Simulation summary

1. Hf2Ti2CN3 [Cm], +1.6% biaxial strain in the (001) plane: DFT-PBE mean atomic volume 11.1 A^3/atom